First-principles data

According to WC, RhPt(101̄1) surface in R3̄m (7.0 Å film) (remark: doubtful: it includes the strain energy of another functional's geometry) has a surface energy σ of 2.52 J/m2. At the r²SCAN+rVV10 level, the (100) surface of Cs2RbMnO4 in Imm2 (9.4 Å film) (remark: doubtful: it includes the strain energy of another functional's geometry) shows a surface energy σ of 0.45 J/m2. At the HSE06 level, a neutral Sr-on-Ba antisite (site 1 of 2) in Ba₂SrPbSe₄ in P2/m (32-atom cell, from the pure elements) (remark: doubtful: it includes the strain energy of another functional's geometry) shows a formation energy E_f of 0.10 eV. According to LDA, a neutral N vacancy in PbC₂N₂S₂ in C2/c (28-atom cell) has a M_tot per cell of 0.999 μ_B and a highest spin moment of any atom of 0.180 μ_B. At the r²SCAN+D3(BJ)-ATM level, tetragonal double perovskite Sr₂ZnWO₆(100) surface (8.3 Å film) shows an ionization potential (IP) of 5.66 eV. According to HSE06, SrBeAsH in P3m1 has a theoretical band gap of 2.17 eV. According to HSE06, Hf₂ZrCo₃(110) surface in P4/mmm (4.4 Å film) (remark: doubtful: it includes the strain energy of another functional's geometry) has a surface energy σ of 2.26 J/m2. At the PBEsol level, SrCuFeCoF₈ in Cmm2 shows a spin polarization near the Fermi level of -81.48 %, a highest spin moment of any atom of 3.664 μ_B and a mixing enthalpy with respect to Cmmm SrCuCo₂F₈ and Cmmm SrCuFe₂F₈ of -3.091 meV/atom.